Computed values

[r2SCAN+D4] orthorhombic Cl2TeZr (space group Imm2): magnetization M = 0.00 μB per atom
[at 0 K, r2SCAN] orthorhombic AlO2Tl (space group Pna21): largest component of the clamped Pockels tensor = 3.26 pm/V, largest n³r at constant strain = 32.7 pm/V, maximum clamped electro-optic figure of merit n³r/ε (ε along the field) = 1.26 pm/V
[DFT (r2SCAN)] orthorhombic Cu4NiZn (space group Cmmm): crystal density = 9.11 g/cm3, ΔE vs. competing phases = 21 meV per atom, cohesive energy = 3.68 eV/atom, DOS(E_F) = 0.32 per eV per atom
[r2SCAN+rVV10] ZnBeGe2N4 (space group Pmn21): magnetization M = 0.00 μB per atom
[r2SCAN+rVV10] KZrSnF7 (space group Cmcm): calculated minimum direct energy gap = 4.32 eV
[HSE06, on the structure from r2SCAN] orthorhombic BaCl2O4 (space group Imm2): optical dielectric constant ε_∞ calculated with HSE06 = 2.63
[DFT (r2SCAN)] monoclinic N4Sr2WZn (space group P21/m): E_form = -0.98 eV/atom
[r2SCAN+rVV10] trigonal AsBr3CaGe (space group P3m1): conduction-band density of states effective mass = 0.35 mₑ, minimum directional electron effective mass = 0.10 mₑ, m*_e along the heaviest axis = 16.86 mₑ, energy separation to the next conduction band at the CBM = 2.85 eV, hole density-of-states effective mass = 2.25 mₑ, smallest principal effective mass of holes = 0.56 mₑ
[r2SCAN+rVV10] cubic BaPdSi (space group P213): crystal density = 6.08 g/cm3, ΔE vs. competing phases = -115 meV per atom, cohesive energy = 4.63 eV/atom, DOS(E_F) = 0.22 per eV per atom
[DFT (r2SCAN)] AlSiCN (space group P3m1): pressure derivative of the highest zone-centre vibrational frequency = 4.62 cm⁻¹ per GPa, Grüneisen parameter γ of the highest Γ-point mode = 1.25, pressure coefficient of the highest-frequency Raman mode = 4.62 cm⁻¹ per GPa, smallest zone-centre mode Grüneisen parameter γ_i (ω > 50 cm⁻¹) = 0.01, B (hydrostatic compression) = 217 GPa, highest Γ-point phonon frequency without LO–TO splitting = 801 cm-1
[anisotropic Eliashberg theory in PBEsol] hexagonal LaPt2Si2Th (space group P-6m2): anisotropic Eliashberg T_c = 5.9 K
[phonons alone in r2SCAN, at 300 K] rhombohedral Li3NaO (space group R3m): r2SCAN electron mean free path at 300 K = 17.1 nm
[r2SCAN+rVV10 with independent particles and r2SCAN+rVV10's gap, where absorption reaches 1 per μm] monoclinic I2NbTaTe2 (space group Cm), gap: own, wavelength: 1385, thickness: 500 (remark: by direct transitions alone, 0.05 eV above the indirect gap): E(α = 1 μm⁻¹) = 0.64 eV
[rev-vdW-DF2] rhombohedral Bi2GeTe4 (space group R3m): E_form = -0.17 eV/atom [experiment: Bi2GeTe4 (R-3m): formation enthalpy -114 kJ/mol, or -0.169 eV/atom]
[DFT-PBEsol] AuCu3-type MgPd3: λ_ep⟨(ħω)²⟩ = 67 meV², ω_ln = 13.1 meV
[DFT (r2SCAN)] 1T-VS2 (space group P-3m1): hyperbolic bandwidth = 0.00 eV, C*_ab = 16, CIE 1976 lightness (L*) = 71, a* value = -6, CIE b* = 15, flat-surface solar absorptance = 59 %